compound; space group; system; method; remark; result
brownmillerite-type Ca2Al2O5; -; Va_O, Wyckoff 8c, x = 0.01, y = 0.75, z = 0.24; DD-RSH-CAM; further charges may be stable; "ZPL for capture of a valence-band hole (initial charge state +1) 4.33 eV; lattice relaxation energy for hole capture by the +1 charge state 1.57 eV; mean phonon energy ħω for hole capture at q = +1 69 meV; lower bound to the Huang-Rhys S factor for hole capture at a centre in charge state +1 22.7; classical activation energy for non-radiative capture of a hole by the defect with charge +1 1.21 eV; vertical emission energy for radiative hole capture by the +1 state 2.76 eV"
ScTa4B6(001); Cmmm; outermost layer Ta2B4, subsurface ScTa2B2 and, on the other side, outermost layer ScTa2B2, subsurface Ta2B4; r²SCAN; -; "surface energy averaged over both terminations 4.24 J/m²; isotropic part of the mean tensile surface stress 2.0 N/m"
alpha-GaN; -; Ga_i–B_Ga pair; r²SCAN; B_Ga–Ga_i(+3) has rearranged away from the named sites; metastable ε(3+/2+) − Ev 1.96 eV
Sb3AsSe6(10-1); P2_1/m; outermost layer Se, subsurface Sb, Se and Sb and, on the other side, outermost layer Se, subsurface As, Se and Sb; r2SCAN+rVV10; -; "surface energy averaged over both terminations 0.24 J/m²; isotropic part of the mean tensile surface stress 0.2 N/m"